At the r²SCAN+rVV10 level, the etch step (*Ge)2(*GeH)Si(OH) + HCl(g) → (*Ge)2SiCl(OH) + *GeH2 (HCl breaking the Si-Ge dimer bond) on (OH + H)/Si$_{0.5}$Ge$_{0.5}$(100) (one Si–OH and one Ge–H per dimer, alternate sides of the row) (central Si with r(Si–O) = 1.66 Å and r(Si–Ge) = 2.39, 2.39, 2.46 Å before reaction, scissile bond 2.46 Å, A$_{cell}$ = 1.22 nm²) (remark: one random arrangement of the alloy) shows a change in the cell's outward dipole (after the step, with any gaseous product gone, from the surface before the step) of -0.08 e Å.